First-principles data

- Al2Se3 (Cmc21): rVV10 CBM effective mass 0.17 m0
- La4Au2Ag3 (P-3m1), neutral Au on the La site (7-fold site), 36-atom cell: HSE06 average DOS within approximately ±0.4 eV of the Fermi level 0.596 states/eV per atom